First-principles data

At the DFT (PBEsol) level, Ru3Co5 (Pmm2) shows a density of states within about 0.4 eV of the Fermi energy of 1.153 states/eV per atom, a spin polarisation of the electronic states near the Fermi level of -13.28 % and a largest single-site spin moment (m_max) of 1.657 Bohr magnetons.
At the r2SCAN meta-GGA level, a neutral Nb-on-Sc antisite (site 2 of 2) in Sc3TaNb2C6 (C2/m) (36-atom cell) shows a density of states within about 0.4 eV of the Fermi energy of 0.172 states/eV per atom.
At the r2SCAN meta-GGA level, a nickel dopant on a silicon site (NiSi) in WHfSi (No. 62) (1 in every 8 substituted) shows a density of states within about 0.4 eV of the Fermi energy of 0.356 states/eV per atom.
According to DFT (PBEsol), a lithium dopant on a magnesium site (LiMg) (9-fold site) in ScLa3Mg4 (No. 123) (12.5% Li doping) has a density of states within about 0.4 eV of the Fermi energy of 1.058 states/eV per atom.
According to rev-vdW-DF2, a neutral Ti-on-Mo antisite (site 1 of 2) in WTiMo2Te8 (P1) (24-atom cell) has a density of states within about 0.4 eV of the Fermi energy of 0.650 states/eV per atom.
At the r2SCAN meta-GGA level, FeWV2 (No. 225) (remark: doubtful: the average over energy may be far from the value at the Fermi level itself, and can even change the other way) shows a density of states within about 0.4 eV of the Fermi energy of 0.634 states/eV per atom.
According to r²SCAN+D4+SOC, Bi3La7N2 (No. 65) has a density of states within about 0.4 eV of the Fermi energy of 0.771 states/eV per atom.
At the DFT-LDA level, a neutral carbon interstitial defect (C_i) in Cu2YMg4 (No. 166) (supercell of 28 atoms) shows a density of states within about 0.4 eV of the Fermi energy of 0.360 states/eV per atom.